DFT results

NRhRuY4Zr(30-1) slab (C2, no. 5)
functional: r²SCAN
surface energy: 1.35 J/m²

Al6Ba3O16Si2(11-1) slab (C2, no. 5)
functional: GGA-PBEsol
remark: perhaps lowered by a distortion
surface energy: 1.16 J/m²